Ca3YTi4O12 in Pm / r2SCAN+U / (ρλ)_max (worst transport axis) 51.2 ×10⁻¹⁶ Ω m² / current spin polarisation P 100 %
tetragonal ScMg4Pt5 in P4/mmm / r2SCAN meta-GGA / (ρλ)_max (worst transport axis) 19.3 ×10⁻¹⁶ Ω m²